Simulation summary

Formula	Symmetry	Case	Functional	Remark	Surface energy [J/m²]
Ag7Au4Sb (110) surface	C2/m, no. 12	film 11.2 angstroms in thickness	HSE06	doubtful: it includes the strain energy of another functional's geometry	0.85
Co2N2Sr (101) surface	I4/mcm, no. 140	film 12.1 angstroms in thickness	PBEsol	-	1.31
trivanadium tetrasulfide (110) surface	C2/m, no. 12	film 6.1 angstroms in thickness	PET-OMat-S (machine-learned potential)	not the ground state	0.84
SZr2 (11-20) surface	P-3m1, no. 164	film 14.1 angstroms in thickness	PET-MAD-S 1.6 (machine-learned potential)	-	1.80
InPdPt (010) surface	C2/m, no. 12	film 8.2 angstroms in thickness	PBEsol	-	1.55
AlLa2Pt (11-20) surface	R3m, no. 160	film 13.6 angstroms in thickness	HSE12	doubtful: it includes the strain energy of another functional's geometry	1.09
Cr2La3N6 (101) surface	I4/mmm, no. 139	film 11.2 angstroms in thickness	HSE06	doubtful: it includes the strain energy of another functional's geometry	0.80
Sb2Zn (001) surface	P43212, no. 96	film 10.5 angstroms in thickness	HSE06	-	0.27
C3Si5 (11-20) surface	P3m1, no. 156	film 4.8 angstroms in thickness	PBEsol	-	1.64
Ca3CrN3 (001) surface	Cmcm, no. 63	film 5.0 angstroms in thickness	r2SCAN+rVV10	doubtful: it includes the strain energy of another functional's geometry	0.99
Pt3Zn2 (110) surface	P4/mmm, no. 123	film 6.0 angstroms in thickness	HSE06	doubtful: it includes the strain energy of another functional's geometry	1.74
americium(III) oxychloride (100) surface	P4/nmm, no. 129	film 3.9 angstroms in thickness	r2SCAN	doubtful: it includes the strain energy of another functional's geometry	0.43
gallium(III) arsenate (110) surface	C2221, no. 20	film 5.0 angstroms in thickness	MACE-MPA-0+D3(BJ) (machine-learned potential)	-	0.58
PtSeSn (100) surface	Pca21, no. 29	film 9.4 angstroms in thickness	PET-OMat-S (machine-learned potential)	-	0.77
BrCs2I3Sn (100) surface	Immm, no. 71	film 14.4 angstroms in thickness	PBEsol	doubtful: the k-mesh, or the interpolation on it, may be too coarse	0.07
MoTaW (100) surface	Fmm2, no. 42	film 4.8 angstroms in thickness	MACE-MPA-0 (machine-learned potential)	-	3.51
Hf4CoAg	P4/mmm	(110) surface, 8.9 Å film	MACE-MPA-0 (machine-learned potential)	-	1.67
Mo2C	P-31m	(10-10) surface, 13.5 Å film	r2SCAN+SOC	doubtful: it includes the strain energy of another functional's geometry	3.15
Pt5W (100) surface	Cmmm, no. 65	film 7.8 angstroms in thickness	HISS	doubtful: it includes the strain energy of another functional's geometry	2.37
AuCl6CuRb2 (100) surface	I4/mmm, no. 139	film 7.0 angstroms in thickness	LDA	doubtful: it includes the strain energy of another functional's geometry	0.26
Bi2O6Zn (11-20) surface	P-31m, no. 162	film 10.9 angstroms in thickness	r2SCAN	-	0.98
AsTaTe (001) surface	Immm, no. 71	film 19.3 angstroms in thickness	MS0	doubtful: it includes the strain energy of another functional's geometry	1.23
CoCrFeGa (110) surface	F-43m, no. 216	film 8.0 angstroms in thickness	PBEsol	doubtful	2.35
AlGaHf (100) surface	P4/nmm, no. 129	film 7.7 angstroms in thickness	LDA	-	1.90
C2HfNTi2 (110) surface	I4mm, no. 107	film 4.4 angstroms in thickness	PBEsol	-	1.80
Rh4SbZn3 (100) surface	I4/mmm, no. 139	film 10.8 angstroms in thickness	PBEsol	-	1.65
AgF4Mg (001) surface	P21/c, no. 14	film 13.5 angstroms in thickness	r2SCAN	-	0.65
Al4AsGaP4 (100) surface	Imm2, no. 44	film 3.9 angstroms in thickness	PBEsol	-	0.76
Al3Ga2Mg2 (100) surface	C2/m, no. 12	film 9.4 angstroms in thickness	r2SCAN	-	0.74
Pd2Sc3Zn (110) surface	P4/mmm, no. 123	film 7.0 angstroms in thickness	HSE06	doubtful: it includes the strain energy of another functional's geometry	1.32
Rh4CoNi5	C2/m	(100) surface, 6.4 Å film	HSE06	doubtful: it includes the strain energy of another functional's geometry	1.84
Mg3MnO4 (100) surface	I4/mmm, no. 139	film 10.6 angstroms in thickness	SevenNet-0 (machine-learned potential)	not the ground state	0.70